Computed values

DFT (PBEsol) gives Y3CuAg2Mg3 in P-62m an enthalpy of formation of -0.3 eV per atom.
DFT (LDA) predicts that Cd2SnZnO4 in Imm2 (remark: doubtful: it relaxed to a cell whose proportions differ from the given one's by over 8%) has an enthalpy of formation of -1.2 eV per atom.
DFT (PBEsol) gives LuRh2Ni in P4/mmm an enthalpy of formation of -0.4 eV per atom.
DFT (r2SCAN) predicts that PtSSe in I212121 has an enthalpy of formation of 0.1 eV per atom.
hybrid DFT (HSE06) gives Mg4CdTe5 in P3m1 (remark: doubtful: it includes the strain energy of another functional's geometry) an enthalpy of formation of -0.9 eV per atom.
PET-OMat-S (machine-learned potential) predicts that PdCoAuIn in Pmmm has an enthalpy of formation of -0.1 eV per atom.
rVV10 predicts that C5H8O3 in C2/c has an enthalpy of formation of -0.5 eV per atom.
PET-OMAD-S (machine-learned potential) predicts that K3TaSe4 in I-42m has an enthalpy of formation of -1.0 eV per atom.
hybrid DFT (HSE06) gives CaMg5ZnCu in C2/m (remark: doubtful: it includes the strain energy of another functional's geometry) an enthalpy of formation of -0.1 eV per atom.
PET-OMat-S (machine-learned potential) gives SnCd2HgS4 in I-42m an enthalpy of formation of -0.4 eV per atom.
DFT (r2SCAN) gives zinc pyrophosphate in P21/c an enthalpy of formation of -2.2 eV per atom. In the lab, Zn2P2O7 (C2/c) shows a formation enthalpy of -600 kcal/mol (single crystal, 298.15 K).
RPA@r2SCAN gives VCu in P4/mmm an enthalpy of formation of 0.2 eV per atom.
optB88-vdW gives BeAg2F4 in I-42m (remark: doubtful: it includes the strain energy of another functional's geometry) an enthalpy of formation of -2.1 eV per atom.
DFT (PBEsol) gives ZrTaAg8 in Cmmm an enthalpy of formation of 0.1 eV per atom.
r2SCAN+rVV10 gives Cu2Sn3ZnO6 in P4mm an enthalpy of formation of -1.1 eV per atom.
MACE-MPA-0 (machine-learned potential) gives CeNiCd in P-62m an enthalpy of formation of -0.3 eV per atom.